First-principles data

[HSE06 (relaxed in HSE06)] chlorine-on-oxygen substitutional defect in InGaZnO4 (amorphous, low density, 5.24 g/cm³), O site originally coordinated by two Ga at 1.86 and 1.90 Å and two Zn at 2.03 and 2.27 Å (remark: a learned potential made the glass; not checked against measurements; one site in one model; one of its charges may have a lower form; the ion has left its site, so it's more like an interstitial near a neutral vacancy; it settled at another place or with other bonds; includes a lasting rearrangement of the glass; a lower form of another sort isn't counted): (-1/+1) transition level below the conduction band = -0.40 eV
[DD-PBE0] interstitial O2 in amorphous Ga-Zn-O (Ga:Zn = 5:1), averaged over sites lining the voids (remark: a learned potential made the glass; not checked against measurements, and a related check on crystals missed): (-2/0) transition level below the conduction band = 1.54 eV, (-1/0) acceptor level below the conduction band = 1.66 eV, (-2/-1) double acceptor level below the conduction band = 1.42 eV
[HSE06 hybrid DFT] one N atom replacing one O atom in amorphous Ga-Zn oxide (Ga:Zn atomic ratio 1:1), per-site values, averaged (remark: a learned potential made the glass; not checked against measurements, and a related check on crystals missed; the RPA puts such levels lower in energy): (-1/+1) transition level below the conduction band = 1.41 eV
[DD-PBE0] one N atom replacing one O atom in amorphous In-Ga oxide (In:Ga atomic ratio 1:5), O site originally coordinated by two Ga at 1.86 and 1.89 Å and one In at 2.08 Å (remark: a learned potential made the glass; not checked against measurements, and a related check on crystals missed; a single hole may be bound too weakly; one site in one model): (-1/0) acceptor level below the conduction band = 1.51 eV, (-1/0) acceptor level above the valence band = 2.92 eV